1. monoclinic K3GdAs2S8 [C2/c]: r2SCAN+rVV10 shifted to the HSE06 gap refractive index n (λ → ∞) 2.12, optical dielectric constant 4.49, real part of the complex refractive index at 589 nm 2.22, long-wavelength birefringence 0.102, birefringence Δn at 589 nm 0.135, reciprocal dispersive power 15